First-principles data

| Compound | Case | Theory | Remark | Lowest single-hop barrier for proton transfer to another O, charge +1 [eV] |
|---|---|---|---|---|
| interstitial H in non-crystalline InGaZnO4 | mean over 10 sites with 1 In + 2 Zn around the hydroxyl's O | HSE06 | a learned potential made the glass; not checked against measurements | 0.74 |